Computed values

isolated Co_ad on Cu(100) (biaxial tension, ε = 1.5%) was studied in r²SCAN+rVV10, where its shortest adatom–Cu bond length at the global-minimum site equals 2.39 Å, its height above the topmost atom of the clean surface at the most stable adsorption site equals 1.54 Å, its atoms-in-molecules (AIM) charge at the lowest-energy site equals 0.14 e and its absolute Hirshfeld spin moment of the adatom at its most stable site equals 2.10 Bohr magnetons.